Calculations on Sr2SeSO6 [#6] (periodic 1/1 multilayer) with MACE-MPA-0 (machine-learned potential) yield a formation energy per atom of -2.19 eV atom⁻¹.

Calculations on Cu2InGaO4 [P-3m1] (1 + 1 superlattice) with MACE-MPA-0 (machine-learned potential) yield a VRH shear modulus G of 43.81 GPa, an aggregate Young's modulus Y (VRH) of 118.1 GPa, a highest zone-center phonon frequency of the computed cell of 658.0 cm-1, a Hill-averaged Poisson ratio of 0.347, a longitudinal wave velocity of the polycrystalline aggregate of 5.578 km s⁻¹ and a polycrystalline transverse sound velocity of 2.697 km s⁻¹.

With PBEsol, we obtain for K$_2$CdPbPSb [Pm] (1/1 superlattice) (remark: doubtful: it includes the strain energy of another functional's geometry) a formation energy per atom of -0.23 eV atom⁻¹.

Calculations on a sheet of SnZnTe2 (two layers, turned 180°, Te over Te) with r2SCAN+D3(BJ) yield a lattice constant a of 4.268 angstrom, an average nearest-neighbor distance of 2.707 angstrom, a geometric thickness (center to center of the outermost atoms) of 14.24 angstrom and a distance between the centres of the two layers of 9.184 angstrom.